DFT results

formula, space group, case, method, result
PbZrO3, Pnma, (101) surface, r2SCAN meta-GGA, surface energy 0.84 J/m2
Zr3Si2S, "Pmmn, orthorhombic", -, r2SCAN meta-GGA, bulk modulus 141 GPa
RbBa4Nb11O22, "P4/mmm, tetragonal", -, r2SCAN meta-GGA, formation energy -2.79 eV/atom
RbSnSb, "P63mc, hexagonal", -, HSE06 hybrid DFT, calculated least direct gap 0.69 eV; calculated band gap with spin-orbit coupling 0.54 eV
Na2Ra3HgAs2S2, "P-3m1, trigonal", -, r2SCANh, net magnetic moment 0.00 μB/atom
Tl2Sr3O4, "P-3m1, trigonal", -, r2SCAN+rVV10, bulk modulus 52 GPa
Ni7Te, I4/m, -, r2SCAN meta-GGA, formation energy 0.01 eV/atom
MgFeO2, "Pmmn, orthorhombic", -, r2SCAN+U, net magnetic moment 0.00 μB/atom
Cs2SiTe3, "C2/m, monoclinic", -, r2SCAN+rVV10, volume 43.5 Å³/atom
Pt2AlGe, Pmc21, -, r2SCAN meta-GGA, formation energy -0.77 eV/atom
Y2GaSn, "P21/m, monoclinic", (10-1) face, DFT (PBEsol), work function 2.84 eV
TiV47Ga15BC16, "P1, triclinic", (011) face, r2SCAN meta-GGA, surface energy 2.51 J/m2